orthorhombic potassium sodium gold selenide KNaAu2Se2 [Amm2] | HSE06 | conduction-band effective mass: 0.39 m_0